First-principles data

loss of one I atom from adsorbed NiI$_2$ to the surface, forming NiI* and I*, on Si-terminated NiSi$_2$(111) was studied in RPBE//rev-vdW-DF2, where its E$_{TS}$ − E$_{IS}$, with the adsorbed reactant as initial state equals 0.19 eV.
Within optB88-vdW//rev-vdW-DF2, loss of one H atom from adsorbed AlH$_3$Cl to the surface, forming AlH$_2$Cl* and H*, on Al-terminated Al$_3$Ti(110) (remark: the same calculation in rev-vdW-DF2 missed its lab check; the saddle is mainly another motion than the bond's breaking) is found to have an E$_{TS}$ − E$_{IS}$, with the adsorbed reactant as initial state of 0.19 eV.
Within RPBE//rev-vdW-DF2, the reaction SiFI* → SiI* + F* on Co/Si-terminated CoSi(100) is found to have an E$_{TS}$ − E$_{IS}$, with the adsorbed reactant as initial state of 0.79 eV.
Within RPBE//rev-vdW-DF2, the reaction Mo((CH3)3CN)2* → Mo(CH3C(CH2)(CH3)N)((CH3)3CN)* + H* on Si-terminated tetragonal MoSi2(112) is found to have an E$_{TS}$ − E$_{IS}$, with the adsorbed reactant as initial state of 1.76 eV.
cleavage of hydrogen from surface-bound CH$_2$CHCH$_2$, with CH$_2$CCH$_2$ and H both staying adsorbed, on θ-CuAl$_2$(001) terminated by aluminum was studied in RPBE//rev-vdW-DF2, where its E$_{TS}$ − E$_{IS}$, with the adsorbed reactant as initial state equals 1.46 eV.
Within rev-vdW-DF2, the reaction CH3C(CH)CC(CH)CH3* → CH3C(C)CC(CH)CH3* + H* on Ru(10-11) (remark: this method missed its lab check) is found to have an E$_{TS}$ − E$_{IS}$, with the adsorbed reactant as initial state of 0.63 eV.
Within r²SCAN+rVV10//rev-vdW-DF2, dissociation of adsorbed SiCl$_3$I into SiCl$_3$* and I* on Si-terminated t-WSi$_2$(112) (tetragonal) (remark: the same calculation in rev-vdW-DF2 missed its lab check) is found to have an E$_{TS}$ − E$_{IS}$, with the adsorbed reactant as initial state of 0.43 eV and an apparent activation barrier, referenced to the gas-phase reactant of -0.11 eV.
Within r²SCAN+rVV10//rev-vdW-DF2, the surface step CNH(ads) → CN(ads) + H(ads) on CsCl-structured RuSi(110) with mixed Ru/Si termination (remark: the same calculation in rev-vdW-DF2 missed its lab check) is found to have an E$_{TS}$ − E$_{IS}$, with the adsorbed reactant as initial state of 1.35 eV.
Within r²SCAN+rVV10//rev-vdW-DF2, the dissociation of adsorbed CH$_3$CH(CH$_3$)NCHCNC(CH$_2$)CH$_3$ into adsorbed CH$_3$CH(CH$_3$)NCHCNC(CH$_2$)CH$_2$ and H on Ni(111) (remark: the same calculation in rev-vdW-DF2 missed its lab check; its magnetic state may differ from rev-vdW-DF2's) is found to have an E$_{TS}$ − E$_{IS}$, with the adsorbed reactant as initial state of 0.60 eV.
the cleavage of adsorbed CH$_2$ into adsorbed CH and one H adatom on the Si-terminated (021) face of TiSi$_2$ in the C49 structure (lattice constants ordered a < c < b) was studied in rev-vdW-DF2 (remark: this method missed its lab check), where its E$_{TS}$ − E$_{IS}$, with the adsorbed reactant as initial state equals 0.75 eV.
the ligand dissociation step Al(N(CH$_3$)$_2$)2L* → Al(N(CH$_3$)$_2$)L* + N(CH$_3$)$_2$* (L = N,N'-dimethylacetamidinate) on Al/Ni-terminated NiAl(110) (Me-amd: N,N'-dimethylacetamidinate) was studied in r²SCAN+rVV10//rev-vdW-DF2 (remark: the same calculation in rev-vdW-DF2 missed its lab check), where its E$_{TS}$ − E$_{IS}$, with the adsorbed reactant as initial state equals 0.38 eV and its apparent activation barrier, referenced to the gas-phase reactant equals -2.17 eV.
the reaction Al(MeCp)I* → AlI* + (MeCp)* on Al/Sc-terminated Al3Sc(111) was studied in rev-vdW-DF2 (remark: this method missed its lab check; an adsorbate has partly split), where its E$_{TS}$ − E$_{IS}$, with the adsorbed reactant as initial state equals 0.25 eV.
Within RPBE//rev-vdW-DF2, decomposition of adsorbed CHOH to adsorbed CH and adsorbed OH on the Rh(111) surface is found to have an E$_{TS}$ − E$_{IS}$, with the adsorbed reactant as initial state of 0.66 eV.
the reaction Mo(CH2CHCH2)Cp(CO)2* → Mo(cyclo[CCHCHCHCH])(CH2CHCH2)(CO)2* + H* on Mo(111) was studied in RPBE//rev-vdW-DF2, where its E$_{TS}$ − E$_{IS}$, with the adsorbed reactant as initial state equals 0.49 eV and its apparent activation barrier, referenced to the gas-phase reactant equals -0.56 eV.
the reaction CoCp(CO)* → Co(CO)* + (Cp)* on Al/Co-terminated CoAl(110) was studied in RPBE//rev-vdW-DF2 (remark: may include the slab's own magnetism; DFT didn't follow the whole path), where its E$_{TS}$ − E$_{IS}$, with the adsorbed reactant as initial state equals 1.42 eV.
TaCl$_5$* + NH$_2$* formation from Ta(NH$_2$)Cl$_5$* on the (10$\bar{1}$1) plane of ε-TaN with a terminating N layer was studied in rev-vdW-DF2 (remark: this method missed its lab check; further bonds break past the saddle), where its E$_{TS}$ − E$_{IS}$, with the adsorbed reactant as initial state equals 0.53 eV.